{"compound": "O interstitial near where Al₂SiO₅ meets the (0001) face of GaN", "system": "1.3 Å from interface 2 into the amorphous Al₂SiO₅, N-polar (0001̄) GaN/Al₂SiO₅, 2 Al + 1 Si neighbours in charge state +2, 3 Al in charge state -2", "method": "HISS", "remark": "one site in one model; the defect moves or rebonds away from this site; the same calculation in HSE06 missed its lab check", "transition level above valence band of GaN (+1/0) [eV]": 0.36}
{"compound": "an O vacancy with added 2 H near the interface of SiO2 on the polar faces of GaN", "system": "1.4 Å into the amorphous SiO2 from interface 2, the N face, (000-1), of GaN against SiO2", "method": "HISS", "remark": "one site in one model; the passivant doesn't stay bonded at the defect; a nearby site is lower; a lower state of another sort isn't counted; includes a wider rearrangement of the stack; the same calculation in HSE06 missed its lab check", "transition level above valence band of GaN (+4/+2) [eV]": 1.37}
{"compound": "nitrogen on the oxygen site near the Al₂O₃/GaN(0001) interface", "system": "interface 1: amorphous Al₂O₃ on the (0001) Ga-terminated face of GaN, site 1.1 Å into the Al₂O₃, bonded to 2 Al + 1 Ga", "method": "HSE06", "remark": "one site in one model; one charge is only metastable; the glass itself may hold the carrier; includes a wider rearrangement of the stack; not converged with the cell's size; this method missed its lab check", "transition level above valence band of GaN (+5/+4) [eV]": -0.66, "transition level below conduction band of GaN (+5/+4) [eV]": 3.87, "transition level above valence band of amorphous Al2O3 (+5/+4) [eV]": -0.12, "transition level below conduction band of amorphous Al2O3 (+5/+4) [eV]": 5.56, "transition level above valence band of GaN (+4/+3) [eV]": -0.12, "transition level below conduction band of GaN (+4/+3) [eV]": 3.33}
{"compound": "H interstitial near where Si₃N₄ meets the (11̄00) face of GaN", "system": "d = 3.4 Å from interface 2 into a-Si₃N₄, bonding: 1 N (q = +1), 1 Si (q = -1)", "method": "r2SCAN", "remark": "one site in one model; one charge is only metastable; not converged with the cell's size; the same calculation in HSE06 missed its lab check", "transition level above valence band of GaN (+1/-1) [eV]": 3.08}